When a neutral Cd vacancy (site 1 of 2) in Cd2Zn4SeTe5 in P3m1 (36-atom cell) is calculated with DFT-LDA (remark: doubtful), the net spin moment of the cell is 0.246 μB and the largest spin moment on one atom is 0.050 μB. When a neutral vacant phosphorus site (site 4 of 4) in InAl2P3 in R3 (48-atom supercell, referenced to the pure elements) is calculated with MACE-MPA-0+D3(BJ) (machine-learned potential), the formation energy is 3.0 eV. When the (11-20) facet of In4P3As in P3m1 (d_slab = 8.4 Å) is calculated with GGA-PBEsol, the surface energy is 0.6 J/m². We ran PET-OMAD-S (machine-learned potential) on Sr3SeTeS in C2/m and found that its bulk modulus is 43 GPa.